Calculated properties

Co3Al (Cmcm, No. 63) by r2SCAN => Drude plasma frequency 5.90 eV, root mean square (RMS) electron velocity on the Fermi surface 4.69 ×10⁵ m/s, resistivity–mean free path product (ρλ) 9.38 ×10⁻¹⁶ Ω m², minimum plasma frequency 5.54 eV, max. plasma freq. 6.08 eV, ρ × λ (best axis) 8.76 ×10⁻¹⁶ Ω m²